[r2SCAN+D3(BJ)] In3Ga3STe5 in Cm: direction-averaged hole mass m_h (harmonic mean) = 0.326 m0
[r2SCAN+SOC] LaAlSi2 in P-3m1, (11-20) surface, 8.3 Å film: work function = 3.5 eV
[r²SCAN] Ag2Zn2AlGaTe6 in P1: volume per atom = 30 Å3/atom
[r²SCAN] LiAgMoO4 in I-4, (100) surface plane, 10.1 Å thick film: calculated smallest direct gap = 3.354 eV